Calculated properties

Calculations on TiMo in R-3m, no. 166 with LDA (remark: doubtful: it includes the strain energy of another functional's geometry) yield an energy difference ΔE with respect to the Pmm2 phase of 258.5 meV atom⁻¹.